Simulation summary

Calculations on the (10-10) surface of PdAuSn2 in P-3m1 (10.8 Å film) with PET-OMat-S (machine-learned potential) yield a γ<sub>surf</sub> of 0.55 J/m^2.